{"formula": "CuGa₃La", "sg": "I4mm", "case": "neutral La vacancy, 25-atom cell", "xc": "r2SCAN+SOC", "electronic DOS in a window of about ±0.4 eV centered on the Fermi energy [states/eV per atom]": 0.359}
{"formula": "BaMg4Si3", "sg": "P4/mmm", "case": "neutral Mg interstitial, 32-atom cell", "xc": "PBE+D4", "electronic DOS in a window of about ±0.4 eV centered on the Fermi energy [states/eV per atom]": 0.215}
{"formula": "PtPdSi", "sg": "P-62m", "xc": "DFT-PBE", "electronic DOS in a window of about ±0.4 eV centered on the Fermi energy [states/eV per atom]": 0.185}
{"formula": "Co₇Ge₆Hf₄", "sg": "Im3̄m", "case": "Ti-for-Hf substitution, 25% Ti", "xc": "PBE+rVV10L", "electronic DOS in a window of about ±0.4 eV centered on the Fermi energy [states/eV per atom]": 0.513}
{"formula": "Ti4GeSi7", "sg": "C2", "xc": "DFT (LDA)", "electronic DOS in a window of about ±0.4 eV centered on the Fermi energy [states/eV per atom]": 0.345}
{"formula": "Cu₂STe", "sg": "P4mm", "xc": "PBE+D3(BJ)", "electronic DOS in a window of about ±0.4 eV centered on the Fermi energy [states/eV per atom]": 0.554}
{"formula": "NiRu3Al4", "sg": "Im-3m", "xc": "DFT-r2SCAN", "remark": "doubtful", "electronic DOS in a window of about ±0.4 eV centered on the Fermi energy [states/eV per atom]": 0.485}
{"formula": "Ge₂Ni₅Pt₃Si₂", "sg": "P3m1", "case": "Zn-for-Pt substitution (next to 3 Ge, 3 Ni, 3 Pt and 1 Si), 16.7% Zn", "xc": "DFT-PBEsol", "electronic DOS in a window of about ±0.4 eV centered on the Fermi energy [states/eV per atom]": 0.421}
{"formula": "Hf₂S₂SeTe", "sg": "P3m1", "case": "Sc-for-Hf substitution (3-fold site), 25% Sc", "xc": "DFT-PBEsol", "remark": "doubtful: the average over energy may be far from the value at the Fermi level itself, and can even change the other way", "electronic DOS in a window of about ±0.4 eV centered on the Fermi energy [states/eV per atom]": 0.174}
{"formula": "Mo₃NbS₈", "sg": "Imm2", "case": "N-for-S substitution (site 4 of 4), 3.12% N", "xc": "PBE+D3(BJ)", "remark": "doubtful: the average over energy may be far from the value at the Fermi level itself, and can even change the other way", "electronic DOS in a window of about ±0.4 eV centered on the Fermi energy [states/eV per atom]": 0.244}
{"formula": "CoIrNi₂Si₄", "sg": "Pm", "xc": "rSCAN", "electronic DOS in a window of about ±0.4 eV centered on the Fermi energy [states/eV per atom]": 0.310}
{"formula": "PtSeTe", "sg": "P3m1", "case": "Fe-for-Pt substitution, 1 in 9", "xc": "DFT (LDA)", "remark": "doubtful", "electronic DOS in a window of about ±0.4 eV centered on the Fermi energy [states/eV per atom]": 0.424}
{"formula": "MoNb₂Si₈Ti", "sg": "C222", "case": "Ge-for-Si substitution (next to 1 Mo, 3 Nb, 9 Si and 1 Ti), 1 in 16", "xc": "rev-vdW-DF2", "electronic DOS in a window of about ±0.4 eV centered on the Fermi energy [states/eV per atom]": 0.369}
{"formula": "CsCl-type SiRu", "sg": "Pm-3m", "xc": "DFT-PBE", "electronic DOS in a window of about ±0.4 eV centered on the Fermi energy [states/eV per atom]": 0.143}
{"formula": "Mo₂S₈TaW", "sg": "Pmm2", "case": "Cl-for-S substitution (next to 1 Mo and 2 W), 1 in 16", "xc": "GFN1-xTB (tight binding)", "electronic DOS in a window of about ±0.4 eV centered on the Fermi energy [states/eV per atom]": 0.366}
{"formula": "Co₃Fe₂", "sg": "I4/mmm", "xc": "DFT-PBE", "electronic DOS in a window of about ±0.4 eV centered on the Fermi energy [states/eV per atom]": 0.783, "degree of spin polarisation around E_F [%]": -59.83, "largest on-site spin moment [μ_B]": 2.716}
{"formula": "ReMn5Pt2", "sg": "P4/mmm", "xc": "DFT-PBE", "electronic DOS in a window of about ±0.4 eV centered on the Fermi energy [states/eV per atom]": 0.847, "degree of spin polarisation around E_F [%]": -11.52, "largest on-site spin moment [μ_B]": 3.098}
{"formula": "HfWN2", "sg": "P3", "xc": "DFT-PBE", "electronic DOS in a window of about ±0.4 eV centered on the Fermi energy [states/eV per atom]": 0.155}
{"formula": "Sn2CGe", "sg": "P3m1", "case": "Sb substituting for Ge, 1 in 9", "xc": "DFT-PBE", "electronic DOS in a window of about ±0.4 eV centered on the Fermi energy [states/eV per atom]": 0.259}
{"formula": "InPd₂Sr₂", "sg": "P1̄", "xc": "DFT-r2SCAN", "electronic DOS in a window of about ±0.4 eV centered on the Fermi energy [states/eV per atom]": 0.429}
{"formula": "Al₃Ni₅", "sg": "Cmmm", "case": "under -2% of biaxial strain in the (001) plane ({110} on the underlying tetragonal axes)", "xc": "DFT-PBEsol", "electronic DOS in a window of about ±0.4 eV centered on the Fermi energy [states/eV per atom]": 0.457}
{"formula": "Co₃Fe₂Ni₃", "sg": "P4̄m2", "xc": "DFT-r2SCAN", "electronic DOS in a window of about ±0.4 eV centered on the Fermi energy [states/eV per atom]": 0.638, "degree of spin polarisation around E_F [%]": -60.22, "largest on-site spin moment [μ_B]": 2.967}
{"formula": "C₆Ta₅Zr", "sg": "P3̄m1", "case": "S-for-C substitution (site 1 of 3), 1 in 24", "xc": "DFT-PBEsol", "electronic DOS in a window of about ±0.4 eV centered on the Fermi energy [states/eV per atom]": 0.290}
{"formula": "tungsten phosphide (WP)", "sg": "P6̄m2", "case": "neutral P self-interstitial, 36-atom cell", "xc": "DFT-PBE", "electronic DOS in a window of about ±0.4 eV centered on the Fermi energy [states/eV per atom]": 0.407}